Simulation summary

the Bethe-Salpeter equation for an X-ray absorption spectrum (on r2SCAN's bands) predicts that Ce4ZrO10 (R-3m) (remark: at one of O's 5 sites) has an O K-edge XANES first-peak cross section (BSE) of 1.56 Mb. the Bethe-Salpeter equation for an X-ray absorption spectrum (on r2SCAN's bands) predicts that NaAgO (I4/mmm) has an O K-edge XANES first-peak cross section (BSE) of 2.20 Mb.